First-principles data

Within GGA-PBEsol, Cd at the Co position in B20 CoSi (P2₁3) (remark: not checked against measurements) is found to have a relaxation volume of 11.6 Å³, a rate of change of formation energy with (001) in-plane biaxial tensile strain of -212 meV/% and a formation energy change per unit tensile strain under [100] uniaxial stress of -76 meV/%.